Computed values

formula; case; theory; remark; cobalt 2p3/2 electron binding energy below the Fermi level after calibration against a single experimental peak [eV]
uncovered (111) face of CoSi₂ with a terminal silicon–cobalt–silicon trilayer; "surface Co atom (bonded to 7 Si, and to In of the adsorbate; 0.5 Å below the adsorbate-free surface's top heavy atom) beside intact adsorbed InCl3, areal coverage of 0.91 per square nanometer"; RPBE ΔSCF on r²SCAN+rVV10 geometries; "its lab check passed, but had no case like this; its calibration, in a metal, may not carry over; at best metastable, as a reacted form is lower"; 778.58